Calculated properties

As measured, ErP (Fm-3m) has an ordered moment of 5.7 μB (for Er). Within TPSS, ErP (Fm-3m) (remark: not the ground state) is found to have an average DOS within approximately ±0.2 eV of the Fermi level of 3.526 states/eV per atom, an average electron speed at the Fermi level of 0.588 10⁵ m/s, a spin polarisation in the vicinity of the Fermi level of -95.10 % and a largest local spin magnetic moment μ_spin of 2.666 μB.
rhombohedral LiOsO3 (lithium osmate) (R-3c, rhombohedral) ((0001) plane strained biaxially by +1.5%, remaining dimensions unchanged) was studied in LAK, where its average DOS within approximately ±0.2 eV of the Fermi level equals 0.549 states/eV per atom, its E_strained − E_unstrained equals 5.524 meV atom⁻¹ and its average in-plane stress (tensile positive) equals 6.324 GPa.
Within DFT (r2SCAN), L21 SnCoCu2 (under an applied pressure of 4 GPa) (remark: doubtful: the cells may be in different spin or electronic states, so their differences needn't come from the stated change) is found to have an average DOS within approximately ±0.2 eV of the Fermi level of 0.307 states/eV per atom, an average electron speed at the Fermi level of 7.367 10⁵ m/s, a spin polarisation in the vicinity of the Fermi level of -21.54 % and a largest local spin magnetic moment μ_spin of 1.758 μB.
tetragonal tin cadmium sulfide SnCdS2 (P4/mmm, tetragonal) (under uniaxial strain of +2% in the [100] direction) was studied in MS2, where its average DOS within approximately ±0.2 eV of the Fermi level equals 0.170 states/eV per atom and its average electron speed at the Fermi level equals 6.588 10⁵ m/s.